Calculated properties

Within rev-vdW-DF2, atomic I coadsorbed with 2.0 preadsorbed CH2CHCHCH2 per nm² on Ru(0001) (periodic surface cell of 1.02 square nanometres) is found to have a sum of net atomic Bader charges over the adsorbate of -0.23 e, a work function shift upon adsorption of -0.03 eV and a largest harmonic frequency of the adsorbed species of 119 1/cm.
Within harmonic transition-state theory on r2SCAN+rVV10//rev-vdW-DF2, the reaction N2O* → NO* + N* on Mo(110) precovered with 10.7 CO per nm² (1.12 nm² cell) (remark: the same calculation in rev-vdW-DF2 missed its lab check on clean surfaces' barriers; an adsorbed state may be short-lived; the barrier may be too high, as the path starts above the reactants' lowest state) is found to have a log₁₀ of the forward rate constant kf (s⁻¹) at 200 °C of 5.1, a log₁₀ of the forward rate constant kf (s⁻¹) at 300 °C of 6.6 and a log₁₀ of the forward rate constant kf (s⁻¹) at 400 °C of 7.6.
Within PBEsol on HSE06 geometries, Fe_Ga–Zn_Ga in beta-gallium sesquioxide (charge 0, spin 2, on the Ga site with 4 O at a mean 1.84 Å and the Ga site with 6 O at a mean 2.00 Å, about C1 symmetry, nucleus: O with 3 Ga at 1.88 to 2.12 Å and 1 Fe at 1.99 Å, 1.99 Å from the atom with the most spin) is found to have an isotropic hyperfine parameter a for ¹⁷O of -8.23 MHz, an A_dip(¹⁷O) (A∥ = A_iso + 2A_dip) of -1.56 MHz, a ¹⁷O NQCC of 2.08 MHz and a Voronoi spin population of the atom of 0.049 electrons.
Within DFT-r2SCAN, N at a vacancy of Ni near Ni on Al's site in NiAl [Pm-3m] is found to have a relaxation volume in a 216-site supercell of -1.7 Å3, a minimum interatomic distance between the defect atom and Ni of 1.91 Å and a Bader charge on the N point-defect atom of -2.32 e.
the gas-phase protolysis AlH(CH3)F + HF → AlHF2 + CH4 was studied in PW6B95-D3(BJ)//ωB97X-D3(BJ) (remark: the same calculation in ωB97M-V missed its lab check on activation energies), where its ΔH‡(298 K) relative to separated reactants on the singlet surface equals -23.8 kJ/mol.
Si–N bond cleavage by aqueous OH⁻ in the silicon nitride cluster model SiF3-NHSi(NH2)3 (3 additional explicit H₂O, etchant at 1 mol L⁻¹, associative reaction path) was studied in ωB97M-V/C-PCM//B3LYP-D4 (remark: this method missed its lab check; in ωB97M-V/SMD it lies below a neighboring minimum, so is no barrier from that side), where its Gibbs free energy of TS3 (H transfer) relative to the separated reactants at 25 °C equals -19.5 kJ/mol.
an unsupported (-111) nanosheet comprising 6 cationic layers of m-Hf0.5Zr0.5O2 (P21/c) (Hf and Zr in alternate planes, with 2 H2O taken up on each face, doped with 1 Sr for Hf and 1 O vacancy per 44 Å² cell, dopants in the middle layers) was studied in one-shot HSE06 on r2SCAN+rVV10 orbitals and geometries (remark: not checked against measurements), where its doping reaction energy (reactant: rock-salt SrO, by-product: monoclinic HfO2) equals 1.560 eV per Sr.
the reaction RuCl4* + Si* → RuCl3* + SiCl* on Ru/Si-terminated CsCl-type RuSi(110) precovered with 14.4 Si per nm² (periodic surface cell of 0.97 square nanometres) was studied in harmonic transition-state theory on rev-vdW-DF2 (remark: this method missed its lab check on clean surfaces' barriers; the surface itself rearranges; an adsorbed state may be short-lived; only an estimate, as no saddle converged), where its lg(kf/s⁻¹) at 200 °C, site-normalised, unit coverages equals -17.1, its lg(kf/s⁻¹) at 300 °C, site-normalised, unit coverages equals -11.6 and its lg(kf/s⁻¹) at 400 °C, site-normalised, unit coverages equals -7.8.